First-principles data

With PBEsol, we obtain for a neutral Ba interstitial in Ba2ScRuO6 (Fm-3m) (30-atom cell) (remark: not the ground state; doubtful: the moment doesn't fit the electron count, so bands are partly filled on this k-mesh) a DOS near E_F (about ±0.4 eV) of 0.308 states/eV per atom, a spin polarization near the Fermi level of -6.89 %, a net magnetic moment of the simulation cell (spin only) of 6.747 Bohr magnetons and a maximum site-projected spin moment of 1.373 Bohr magnetons.